Calculations on the reaction H2* → 2 H* on Ru(0001) precovered with 1.9 dmpd per nm² (1.59 nm² cell, dmpd: 2,4-dimethylpentadienyl) with optB88-vdW//rev-vdW-DF2 (remark: the same calculation in rev-vdW-DF2 missed its lab check on clean surfaces' barriers) yield a reverse activation energy relative to the separately adsorbed products of 0.67 eV and an apparent activation barrier, referenced to the gas-phase reactant of -0.17 eV.
Calculations on Si2H6* → SiH3SiH2* + H* on Mo(110) precovered with 8.0 O/nm² (cell cross-section 1.12 nm^2) with r2SCAN+rVV10//rev-vdW-DF2 (remark: the same calculation in rev-vdW-DF2 missed its lab check on clean surfaces' barriers; the layer rearranges into a higher form than its reference, and a lower one may exist; an adsorbate has partly split) yield a reverse activation energy relative to the separately adsorbed products of 0.36 eV.
Calculations on (CH3)3CN* → CH3C(CH2)(CH3)N* + H* on N-precovered, Si-terminated tetragonal MoSi2(112) (7.3 N/nm²) (cell cross-section 1.24 nm^2) with rev-vdW-DF2 (remark: this method missed its lab check on clean surfaces' barriers; the surface itself rearranges; the layer rearranges into a higher form than its reference, and a lower one may exist; the layer has a lower arrangement that the search missed; may include a further rebuilding of the surface) yield a reverse activation energy relative to the separately adsorbed products of 2.41 eV.